Calculated properties

reduced-density amorphous InGaZnO$_{4}$ (ρ = 5.53 g cm⁻³), O atom (bonded to 2 In and 1 Ga; 3.11 Å from the defect) at interstitial H (charge -1; as a hydroxyl; nearest metals In at 2.5 Å, In at 2.7 Å, Zn at 2.7 Å, In at 2.7 Å and In at 2.9 Å)
functional: HSE06 on r²SCAN geometries
remark: such values missed their lab check; a learned potential made the glass; metals trap two of the electrons, and in HSE06 such forms are almost never as stable as charge +1; includes a lasting rearrangement of the glass
C_Q (e²qQ/h) of ¹⁷O: 5.50 MHz

wurtzite MgO with 8 Be for Mg in 16 formula units, relaxed to zero stress, lowest-energy configuration sampled
functional: PBEsol
remark: not checked against measurements; the rock-salt cell is probably only metastable; the rock-salt cell is far from its ideal form; the wurtzite cell's phonons weren't tested
energy relative to the rock-salt phase: -247.9 meV per formula unit

β-Si$_{3}$N$_{4}$(0001) (NH$_{2}$: 6.0 nm⁻², NH: 6.0 nm⁻²), etch step (*N)2(*NH)SiBr + H2O(g) → (*N)2SiBr(OH)···*NH2 (H2O adding across the Si-N back bond (to *NH)), lateral cell size: 1.50 nm²
functional: r²SCAN+rVV10
remark: not checked against measurements; other bonds change too; the product isn't quite the equation's
relative energy of the product (separated reactants = 0): -1.19 eV

the gas-phase reaction GaMe2(OMe) → GaHMe2 + HCHO
functional: CCSD(T)//PBE0-D3(BJ)
remark: not checked against measurements; the saddle lies below the separated products
single-step barrier height in enthalpy at 298 K: 151.5 kJ mol⁻¹

the gas-phase reaction CoO → Co + O
functional: ωB97M-V//PBE0-D3(BJ)
remark: not checked against measurements; unsure, as CCSD(T) disagrees
Δ$_{r}$H(298 K): 344.8 kJ mol⁻¹

an isolated pair of neutral Pd and Hg atoms, lowest electronic state found, the interaction energy over the bare nuclei's repulsion
functional: scalar-relativistic r²SCAN
remark: not checked against measurements
screening function φ(0.4 Å): 0.0619
screening function φ(0.45 Å): 0.0485
screening function φ(0.5 Å): 0.0387
screening function φ(0.6 Å): 0.0257
screening function φ(0.7 Å): 0.0172
screening function φ(0.8 Å): 0.0116

a-In–Ga–Zn–O with cation ratio In:Ga:Zn = 1:1:4, O atom (bonded to 2 In and 1 Ga; 3.36 Å from the defect) at an O vacancy holding one H (charge -1; as H on metal; the missing O was bonded to 4 Zn; nearest metals Zn at 1.5 Å, Zn at 1.7 Å, In at 2.1 Å, Zn at 2.7 Å and Zn at 3.3 Å)
functional: HSE06 on r²SCAN geometries
remark: such values missed their lab check; a learned potential made the glass; it may ionize in a larger cell; metals trap two of the electrons, and in HSE06 such forms are almost never as stable as charge +1
C_Q (e²qQ/h) of ¹⁷O: 4.98 MHz

a-In–Ga–Zn–O with cation ratio In:Ga:Zn = 1:4:1, O atom (bonded to 2 Ga and 1 Zn; 3.60 Å from the defect) at an O vacancy (charge 0; the missing O was bonded to 1 In and 1 Ga; nearest metals Ga at 1.6 Å, In at 1.7 Å, Ga at 2.8 Å, Zn at 3.0 Å and Ga at 3.7 Å)
functional: r2SCAN
remark: such values missed their lab check; a learned potential made the glass
C_Q (e²qQ/h) of ¹⁷O: -3.75 MHz
EFG asymmetry parameter η: 0.86